DFT results

compound  symmetry  method  calculated Eg^dir [eV]
K4AlTaCl12  R-3m  HSE06@PBE  2.888